DFT results

r²SCAN gives Si on Hf's site next to interstitial N in monoclinic HfO2 (P21/c) (charge -1, at a 4-fold site of O, C1 symmetry, local vibrational mode: the 3rd highest of 4, mainly a stretch of O-Si) (remark: its lab check passed, but had no case like this) a ²⁸Si→³⁰Si isotope shift of the harmonic frequency for the defect's Si atom of -4.6 1/cm.